DFT results

compound, space group, system, theory, electronic density of states near the Fermi level (within about 0.2 eV) [states/eV per atom]
SrPdAuSi2, I-4m2, -, HSE, 0.356
Cl6 K2 Nb1(0001) slab, "P-3m1, #164", 11.3 Å film, OFR2, 1.164